Simulation summary

Within r2SCAN-D4//ωB97X-D3(BJ), the gas-phase dissociative ionization e⁻ + SnMeF → SnMe⁺ + F + 2 e⁻ (remark: not checked against measurements) is found to have a thermochemical threshold at 0 K of 11.98 eV.